formula & symmetry & system & theory & remark & result \\
\hline
tetragonal Zr$_{2}$Au & I4/mmm, tetragonal & copper at the gold position, 1 in 9 & PBE & - & density of states within about 0.4 eV of the Fermi energy 0.695 states/eV per atom \\
4H-Ag & P63/mmc & (10-10) surface, 10.2 Å film & SCC-DFTB (tight binding) & - & density of states within about 0.2 eV of the Fermi energy 0.394 states/eV per atom \\
wurtzite ZnO & P63mc & (10-10) surface, 14.2 Å film & LDA+U & doubtful: it includes the strain energy of another functional's geometry & specific surface energy 1.06 J/m² \\
rhombohedral In$_{5}$P$_{2}$As$_{3}$ & R3m, rhombohedral & - & PBE & - & E$_{form}$ -0.23 eV atom⁻¹ \\
NaH6TeO6F & R3 & neutral H vacancy (site 1 of 2), 30-atom cell & PBE & - & calculated largest spacing between adjacent energy levels near the Fermi level 2.888 eV; calculated highest occupied to lowest unoccupied eigenvalue gap 0.800 eV \\
rhombohedral Li$_{2}$TaNbO$_{6}$ & R3, rhombohedral & titanium at the tantalum position, 1 in 4 & PBEsol & - & lattice constant a 5.128 Å; unit cell dimension c 13.78 Å; average of the 6 shortest interatomic distances from the doping site 1.973 Å; change in average atomic volume -0.476 % \\
orthorhombic LuAlTa$_{2}$O$_{8}$ & Immm, orthorhombic & - & PBEsol & - & crystallographic density D$_{x}$ 8.296 g/cc; average nearest-neighbor distance ⟨d$_{NN}$⟩ 1.960 Å; lattice constant a 6.199 Å; lattice parameter b 6.508 Å; unit cell dimension c 6.865 Å; mean interatomic distance between aluminum and its 6 nearest neighbouring atoms 1.964 Å \\
orthorhombic Pd$_{3}$Cu$_{3}$In$_{2}$ & Pmm2, orthorhombic & - & LDA & - & density of states within about 0.4 eV of the Fermi energy 0.332 states/eV per atom \\